DFT results

crystal & system & method & remark & result \\
\hline
clean Ta(110) & reaction RuO4 → Ru* + O* + O* + O* + O* (in which further bonds part too), 1.23 nm² supercell, gas pressure 10 Pa & transition-state theory on r²SCAN+rVV10 & this method missed its lab check on sticking probabilities; a higher saddle may lie on the way; a lower, reacted state exists; a structure isn't fully relaxed; other bonds change too & log10 of the site-normalized net reaction rate in s⁻¹ at 150 °C, with competing channels neglected 4.3; log10 of the site-normalized net reaction rate in s⁻¹ at 250 °C, with competing channels neglected 4.3; log10 of the site-normalized net reaction rate in s⁻¹ at 350 °C, with competing channels neglected 4.2; log10 of the site-normalized net reaction rate in s⁻¹ at 450 °C, with competing channels neglected 4.2 \\
amorphous HfO2 with 6.7 OH per nm² & reaction O-[C2H6ClSi]* + Hf(NMe2)4 → O-Hf(NMe2)3* + [C2H6ClSi]NMe2 (Hf(NMe2)4 = tetrakis(dimethylamido)hafnium) at a full inhibitor layer of dichlorodimethylsilane (bound by SiMe2Cl2 + H* → SiC2H6Cl* + HCl; 3.3 per nm²), less one molecule per cell,, 1.19 nm² cell, gas at 10 Pa & transition-state theory on rev-vdW-DF2//r²SCAN+rVV10 & not checked against measurements; an unconfirmed saddle; one patch of a glass that a learned potential made; with estimated vibrations & log10 of the site-normalized net reaction rate in s⁻¹ at 150 °C, with competing channels neglected -21.2; log10 of the site-normalized net reaction rate in s⁻¹ at 250 °C, with competing channels neglected -18.4; log10 of the site-normalized net reaction rate in s⁻¹ at 350 °C, with competing channels neglected -16.5 \\
bare Ru(10-10) & reaction Ru(EtCp)2 → Ru(EtCp)* + EtCp* (Ru(EtCp)2 = bis(ethylcyclopentadienyl)ruthenium), 0.92 nm² cell, gas at 10 Pa & transition-state theory on optB88-vdW//r²SCAN+rVV10 & r2SCAN+rVV10 missed its lab check on sticking probabilities; a higher saddle may lie on the way; crowded by its periodic images; its electronic state is in doubt; r2SCAN+rVV10's magnetism here may be an artefact; the adsorbed molecule has a nearly broken bond; the product can fall back, so it assumes a further step that takes 1 s; the saddle may be that of another motion; with estimated vibrations & log10 of the site-normalized net reaction rate in s⁻¹ at 150 °C, with competing channels neglected 2.1; log10 of the site-normalized net reaction rate in s⁻¹ at 250 °C, with competing channels neglected 1.7; log10 of the site-normalized net reaction rate in s⁻¹ at 350 °C, with competing channels neglected 1.5; log10 of the site-normalized net reaction rate in s⁻¹ at 450 °C, with competing channels neglected 1.3 \\
clean Cu(111) & reaction Ta(NMe2)5 → Ta(NMe2)4* + NMe2* (Ta(NMe2)5 = pentakis(dimethylamido)tantalum) at a full inhibitor layer of aniline (bound by aniline → C6H6N* + ½ H2; 5.4 per nm²), 1.48 nm² supercell, gas pressure 10 Pa & transition-state theory on optB88-vdW//r²SCAN+rVV10 & not checked against measurements; a higher saddle may lie on the way; a product has no bond to the surface, and might desorb; a surface atom is drawn up, over an unknown barrier; an unconfirmed saddle; the product can fall back, so it assumes a further step that takes 1 s; with estimated vibrations & log10 of the site-normalized net reaction rate in s⁻¹ at 150 °C, with competing channels neglected -29.5; log10 of the site-normalized net reaction rate in s⁻¹ at 250 °C, with competing channels neglected -26.7; log10 of the site-normalized net reaction rate in s⁻¹ at 350 °C, with competing channels neglected -24.8 \\